Compound	Space group	Theory	Result
La2Ni3Si	Fmmm	DFT-r2SCAN	ρλ figure of merit along the worst transport axis 31.3 ×10⁻¹⁶ Ω m²
C5H5NIBr	P-1	r2SCAN+rVV10	C 2p electron count per atom (filled states) 2.6; band center ε_2p − E_VBM of occupied C states -5.84 eV; H 1s electron count per atom (filled states) 0.6; band center ε_1s − E_VBM of occupied H states -7.01 eV; N 2p electron count per atom (filled states) 3.1; band center ε_2p − E_VBM of occupied N states -7.16 eV
WTcIr2	Cmcm	DFT-r2SCAN	density of states at the Fermi energy 0.49 per eV per atom
K2NaLiO2	Ibam	DFT-r2SCAN	ΔE(VB1–VB2) 0.00 eV